ωB97X-D3(BJ) predicts that gaseous Ca(OH) (name: hydroxocalcium) has a Ca–O separation of 1.983 Å.